{"formula": "Mg3CdTe4", "sg": "P-43m, #215", "case": "Cr(Mg) center, ordered phase of the alloy", "xc": "r2SCAN+rVV10", "local moment on the Cr atom (charge 0, in its PAW sphere) [μB]": 3.44, "local moment on the Cr atom (charge -1, in its PAW sphere) [μB]": 3.78}